DFT results

PET-OMat-S (machine-learned potential) predicts that CuAu-ordered Ga0.5Al0.5N ([001] axis strained uniaxially by -3%) has a lowest optical phonon at the zone centre (negative if imaginary) of 257.1 cm⁻¹.